Calculated properties

According to LDA, ordered In0.8Al0.2P in I-4m2 has an electron effective mass of 0.09 m_0.